We ran r²SCAN on Gd3RuO6 (space group P2_1/c, No. 14) (remark: the magnetic order is undecided) and found that its total magnetic moment per atom is 0.80 μB per atom.
When BiCd2Mn2InTe4 (space group Imm2) is calculated with r2SCAN+rVV10, the ΔHf is -0.40 eV atom⁻¹.
When Pb2SbI (space group R-3m) is calculated with r2SCAN+rVV10, the total magnetic moment per atom is 0.00 μB per atom.
When Cr3Co2SiC (space group Fd-3m, No. 227) is calculated with r²SCAN, the bulk modulus K is 267 GPa.
We ran GGA-PBEsol on the (1 1 -1) surface of PrH3 (space group C2/m, No. 12) (remark: perhaps lowered by a distortion) and found that its surface energy σ is 0.67 J m-2.
When Co3Ni3C (space group P-3m1) (double counting: fixed, bands: pbesol, kelvin: 600) is calculated with PBEsol+DMFT at 600 K with a fixed double counting, the minimum of the magnetic-ion character at the VBM and at the CBM (DMFT, 0 if gapless or if the gap is set by a wide band) is 0.00 %.
When CdTh5Se4 (space group R-3m) is calculated with r2SCAN+rVV10, the density is 9.73 g/cm³, the energy above the convex hull of competing phases is 82 meV/atom, the cohesive energy is 5.74 eV atom⁻¹ and the electronic DOS g(EF) is 0.77 per eV per atom.
We ran r²SCAN on CaGaSb2 (space group C2/m, No. 12) and found that its density is 4.95 g/cm³, its energy above the convex hull of competing phases is 46 meV/atom, its cohesive energy is 3.13 eV atom⁻¹ and its electronic DOS g(EF) is 0.03 per eV per atom.
We ran r²SCAN on SrFeAsO (space group P4/nmm) and found that its maximum atomic magnetic moment μ_max is 2.44 Bohr magnetons, its net magnetization is 0.00 T, its absolute spin polarisation at the Fermi level is 0.00 % and its energy advantage of parallel spin alignment over the best alternative arrangement is -79 meV per magnetic atom.
When NaRu2O4F2 (space group P4_2/mnm, No. 136) is calculated with r²SCAN, the density is 5.31 g/cm³, the cohesive energy is 4.49 eV atom⁻¹ and the electronic DOS g(EF) is 0.358 per eV per atom.
When Sn2AsBr (space group R-3m) (no spin) is calculated with r2SCAN+rVV10, the ΔHf is -0.31 eV atom⁻¹.
We ran r²SCAN on Pd3Ga2O6 (space group C2/m) and found that its computed energy gap is 0.51 eV.